Computed values

According to GGA-PBEsol, a (0 1 0) slab of In2Sn (space group C2/m, No. 12) (5.0 Å thick film) (remark: doubtful: the k-mesh, or the interpolation on it, may be too coarse) has a density of states within about 0.2 eV of the Fermi level of 0.591 states/eV per atom.